hexagonal La2O3, Si-vacancy pair (Si_La–Va_La), charge -1, spin 1/2, about C1 symmetry, nucleus: La with 7 O at 2.35 to 2.67 Å, 2.49 Å from the atom with the most spin, mean of 2 alike | HSE06 (remark: this charge is never the stable one; the isotropic part lacks core polarization) | eigenvalue of the ¹³⁹La hyperfine interaction tensor with the smallest absolute value: -26.1 MHz | middle eigenvalue of the ¹³⁹La hyperfine interaction tensor (ordered by absolute value): -30.9 MHz | lanthanum-139 principal hyperfine constant A_zz (largest in magnitude): -32.4 MHz